Within rev-vdW-DF2, the band of the Si-H stretch of SiH bonded to three Si (one mode per cell) at the reacting site before the step N-H* + SiMe3(NMe2) → N-SiMe3* + HNMe2 on Si(100)-(2×1) surface made up of H–Si–Si–NH2 dimers with all NH2 groups on one side of the row (1.2 nm² cell) is found to have a harmonic wavenumber of 2047 cm-1. Within RPBE at r²SCAN's lattice, C incorporated on the Si sublattice in α-quartz SiO2 (P3_221, no. 154) (charge 0, C2 symmetry, local vibrational mode: the highest of 6, in a phonon gap) (remark: its lab check passed, but had no case like this) is found to have a harmonic wavenumber of 982 cm-1. Within r²SCAN, a complex of C incorporated on the Si sublattice and C incorporated on the Si sublattice in β-Si3N4 (charge -4, C1 but nearly Cs symmetry, local vibrational mode: the 4th highest of 5 found about its light atoms, mostly of atoms other than the defect's C and C, in a phonon gap) (remark: its lab check passed, but had no case like this; the structure may be metastable in r2SCAN; further local modes may be missing) is found to have a harmonic wavenumber of 781 cm-1 and a harmonic wavenumber (¹³C in place of ¹²C at both of the defect's C) of 779 cm-1. The band of the O-H stretch of weakly hydrogen-bonded OH bonded to two Hf (one mode per cell) at the reacting site after the step O-H* + HfI4 → O-HfI3* + HI on hydroxylated (-111) surface of monoclinic HfO2 with 2.3 terminal OH/nm² and 2.3 bridging OH/nm² (1.3 nm² cell) was studied in rev-vdW-DF2 (remark: such values missed their lab check in r2SCAN+rVV10; the product may have lower forms), where its harmonic wavenumber equals 3476 cm-1.